First-principles data

C₅HfSi₄ (Cm, monoclinic) by PBEsol -> theoretical Eg 0.00 eV
B₂Co₃Lu (P6/mmm, hexagonal) by HSE06 -> theoretical Eg 0.00 eV [observed: band gap = 0 eV (a metal, no gap)]
O₃SrZn₂ (Immm, orthorhombic) by optB86b-vdW -> directionally averaged hole effective mass (harmonic mean) 1.026 mₑ
AgAu₅Si (P4/mmm, tetragonal) by LDA -> theoretical Eg 0.00 eV
CdS₂Zn (P4/mmm, tetragonal) by LDA (remark: doubtful: the cell and its end members may not have kept one structure) -> mixing enthalpy with respect to Fm3̄m CdS and Fm3̄m ZnS 56.15 meV per atom
GaInTi₂ (P4/mmm, tetragonal) by PBEsol+DMFT -> largest paramagnetic-state d-shell local moment at long times 0.261 μB, largest instantaneous d-shell magnetic moment 1.652 μB, quasiparticle mass renormalisation 1.303
AgAl₈Ti₂ (P4/mmm, tetragonal) by PBEsol -> compression modulus 101 GPa
FeGeN₂ (P6₃/mmc, hexagonal) by PBEsol+SOC -> total magnetic moment per atom 0.44 μ_B/atom
SbSrTi (I4/mmm, tetragonal) by PBEsol -> theoretical Eg 0.00 eV
Ca3WO6 (C2/m), +3% uniaxial strain along [100], other dimensions held by N12-SX -> theoretical lowest direct bandgap 4.736 eV
B₂Ga₂P₃Sb (R3m, rhombohedral), on the lattice of Al2B2P3Sb by HISS -> theoretical Eg 1.53 eV
BePb₂SSe₂ (P3̄m1, trigonal) by MS2 (remark: doubtful: it includes the strain energy of another functional's geometry) -> ΔHf -0.35 eV atom⁻¹